Simulation summary

## orthorhombic Sc₂WO₆ in Pnma
DFT (r2SCAN) results
static k value: 26